Calculations on a sheet of ZrSSe (two layers, turned 180°, S over Se) with PET-OMAD-S+D3(BJ) (machine-learned potential) yield a binding energy of the two layers of 0.470 J/m².
Calculations on a sheet of BiSbSe3 (two layers, parallel, Se over a deeper Se) with DFT-r2SCAN (remark: doubtful: it includes the strain energy of another functional's geometry) yield a binding energy of the two layers of 0.021 J/m².
With PET-MAD-S 1.6+D3(BJ) (machine-learned potential), we obtain for a 2D sheet of SbGaSe₂S (bilayer, parallel stacking, Se over Se) a binding energy of the two layers of 0.385 J/m².
With rev-vdW-DF2, we obtain for a 2D sheet of HgGeSe₂ (bilayer, parallel stacking, Se over Se) a binding energy of the two layers of 0.207 J/m².
With PBE+D3(BJ), we obtain for a 2D sheet of BiSbSe₂Te (bilayer, 180° twist, Se on top of Sb) a binding energy of the two layers of 0.389 J/m².
With vdW-DF-cx, we obtain for a 2D sheet of MoS₂ (bilayer, one layer rotated by 180°, S at the hollow site) a binding energy of the two layers of 0.425 J/m².
Calculations on a 2D sheet of GaInSeTe (bilayer, 180° twist, Te on top of Se) with MACE-MPA-0+D3(BJ) (machine-learned potential) yield a binding energy of the two layers of 0.187 J/m².
Calculations on a 2D sheet of Sb₂Se₃ (2L, θ = 180°, Se atop Se) with PBE+D3(BJ) yield a binding energy of the two layers of 0.225 J/m².
With rev-vdW-DF2, we obtain for a sheet of GaS (two layers, turned 180°, S over Ga) a binding energy of the two layers of 0.254 J/m².
With r2SCAN+D3(BJ), we obtain for a sheet of SnS2 (two layers, parallel, S over a deeper S) a binding energy of the two layers of 0.267 J/m².
With PBE+D3(BJ), we obtain for a sheet of ZrS2 (two layers, turned 180°, S over S) a binding energy of the two layers of 0.270 J/m².
With PBE+D3, we obtain for a 2D sheet of Bi₂Te₂Se (2L, θ = 180°, Te atop Te) a binding energy of the two layers of 0.228 J/m².
Calculations on a sheet of WSTe (two layers, parallel, S over Te) with PET-OMat-S+D3(BJ) (machine-learned potential) yield a binding energy of the two layers of 0.408 J/m².
Calculations on a 2D sheet of WSe₂ (bilayer, parallel stacking, Se over Se) with PBE+D3(BJ) yield a binding energy of the two layers of 0.375 J/m².
With SevenNet-0+D3(BJ) (machine-learned potential), we obtain for a 2D sheet of InS (parallel bilayer, S-on-In stacking) a binding energy of the two layers of 0.293 J/m².
Calculations on a sheet of MoSTe (two layers, turned 180°, S over a hollow) with optB88-vdW yield a binding energy of the two layers of 0.390 J/m².
Calculations on a 2D sheet of BP (bilayer, parallel stacking, B over B) with rev-vdW-DF2 yield a binding energy of the two layers of 0.210 J/m².
Calculations on a 2D sheet of BiSbSeTe₂ (parallel bilayer, Te-on-Bi stacking) with MACE-MPA-0+D3(BJ) (machine-learned potential) yield a binding energy of the two layers of 0.407 J/m².
Calculations on a 2D sheet of Sb₂SeTe₂ (bilayer, 180° twist, Se on top of Sb) with PET-OMat-S+D3(BJ) (machine-learned potential) yield a binding energy of the two layers of 0.385 J/m².
With PET-OMAD-S+D3(BJ) (machine-learned potential), we obtain for a 2D sheet of WS₂ (bilayer, one layer rotated by 180°, S at the hollow site) a binding energy of the two layers of 0.882 J/m².
Calculations on a 2D sheet of Bi₂Se₂Te (parallel bilayer, Se-on-Bi stacking) with DFT (LDA) yield a binding energy of the two layers of 0.236 J/m².
With DFT (LDA), we obtain for a 2D sheet of MoSeTe (bilayer, 180° twist, Se on top of Mo) a binding energy of the two layers of 0.248 J/m².
With optB86b-vdW, we obtain for a 2D sheet of InSe (bilayer, 0° twist, Se at the hollow site) a binding energy of the two layers of 0.298 J/m².
With PBE+D3(BJ), we obtain for a 2D sheet of WSSe (bilayer, 180° twist, S on top of Se) a binding energy of the two layers of 0.379 J/m².